First-principles data

crystal; space group; method; hull distance [meV/atom]; cohesive energy E_c [eV/atom]; calculated density [g/cm3]
Na3Y2ScO6; C2/m; DFT-r2SCAN; 20; 5.76; 4.10
LiRhP2O7; P21; DFT-r2SCAN; 0.0; 5.13; 3.67